Relaxed structures from a DFT study of SiH3SiH2 adsorbed on Si-terminated CoSi2(111) precovered with 5.4 SiCl per nm²

They can include metastable forms and reference structures, such as a clean host or a free molecule. Learned potentials proposed many of the starting structures, and made any amorphous part.

A slab (Cl6Co36H5Si80), relaxed in rev-vdW-DF2 with the first 54 atoms held:
127
Lattice="11.3475 0 0 -5.6737 9.8272 0 0 0 27.5" pbc="T T F"
Si 0 2.184 6
Si 3.783 2.184 6
Si 7.565 2.184 6
Si -1.891 5.46 6
Si 1.891 5.46 6
Si 5.674 5.46 6
Si -3.782 8.735 6
Si 0 8.735 6
Si 3.783 8.735 6
Co 1.891 1.092 6.772
Co 5.674 1.092 6.772
Co 9.456 1.092 6.772
Co 0 4.368 6.772
Co 3.783 4.368 6.772
Co 7.565 4.368 6.772
Co -1.891 7.643 6.772
Co 1.891 7.643 6.772
Co 5.674 7.643 6.772
Si 0 0 7.544
Si 3.783 0 7.544
Si 7.565 0 7.544
Si -1.891 3.276 7.544
Si 1.891 3.276 7.544
Si 5.674 3.276 7.544
Si -3.783 6.552 7.544
Si 0 6.552 7.544
Si 3.783 6.552 7.544
Si 1.891 1.092 9.088
Si 5.674 1.092 9.088
Si 9.456 1.092 9.088
Si 0 4.368 9.088
Si 3.783 4.368 9.088
Si 7.565 4.368 9.088
Si -1.891 7.643 9.088
Si 1.891 7.643 9.088
Si 5.674 7.643 9.088
Co 0 0 9.861
Co 3.783 0 9.861
Co 7.565 0 9.861
Co -1.891 3.276 9.861
Co 1.891 3.276 9.861
Co 5.674 3.276 9.861
Co -3.783 6.552 9.861
Co 0 6.552 9.861
Co 3.783 6.552 9.861
Si 0 2.184 10.633
Si 3.783 2.184 10.633
Si 7.565 2.184 10.633
Si -1.891 5.46 10.633
Si 1.891 5.46 10.633
Si 5.674 5.46 10.633
Si -3.782 8.735 10.633
Si 0 8.735 10.633
Si 3.783 8.735 10.633
Si 7.56 0.006 12.169
Si 11.329 0.008 12.174
Si -1.89 3.286 12.162
Si 1.879 3.304 12.172
Si 5.666 3.285 12.166
Si -0.007 6.548 12.166
Si 3.778 6.557 12.165
Si 7.556 6.558 12.169
Si -1.884 9.824 12.179
Co 3.771 2.195 12.937
Co 7.564 2.196 12.94
Co -3.792 8.742 12.948
Co -0.006 2.2 12.967
Co -1.897 5.463 12.963
Co 1.883 5.486 13.007
Co 5.665 5.464 12.966
Co 0.012 8.717 12.979
Co 3.764 8.734 12.991
Si 1.879 1.099 13.698
Si 5.666 1.096 13.685
Si 9.451 1.105 13.711
Si -0.011 4.376 13.732
Si 3.775 4.37 13.712
Si 7.558 4.371 13.716
Si -1.904 7.649 13.712
Si 5.671 7.648 13.71
Si 1.889 7.654 13.754
Si -0.014 2.21 15.233
Si 3.76 2.192 15.199
Si 7.551 2.205 15.2
Si 5.675 5.438 15.215
Si -1.926 5.459 15.22
Si -3.79 8.75 15.216
Si 1.876 5.495 15.275
Si 0.005 8.719 15.253
Si 3.738 8.755 15.26
Co 5.652 1.085 16.004
Co 1.88 1.097 16.091
Co 9.434 1.112 16.101
Co 3.758 4.374 16.112
Co 7.55 4.375 16.136
Co 5.654 7.649 16.099
Co -1.921 7.659 16.109
Co -0.021 4.412 16.151
Co 1.881 7.706 16.417
Si 3.794 0.04 16.605
Si 7.518 0.111 16.653
Si 5.652 3.17 16.709
Si 1.913 3.301 16.694
Si 9.399 3.312 16.706
Si -3.759 6.592 16.689
Si -0.036 6.566 16.654
Si 3.789 6.552 16.668
Si 5.659 9.786 16.679
H 2.763 7.491 17.703
Si 1.25 1.441 18.198
Si 10.077 1.443 18.203
Si -0.014 3.594 18.237
Si 4.42 4.707 18.204
Si 6.881 4.708 18.217
Si 5.689 6.9 18.206
Si -1.693 7.357 18.357
Si 0.885 7.717 18.564
H -1.945 6.025 18.991
H 0.656 9.098 19.104
H -2.071 8.397 19.367
H 1.552 6.878 19.602
Cl 9.273 0.95 20.039
Cl 2.027 1.001 20.056
Cl 7.543 4.207 20.104
Cl 3.641 4.351 20.078
Cl 5.612 7.754 20.08
Cl 0.015 4.293 20.18
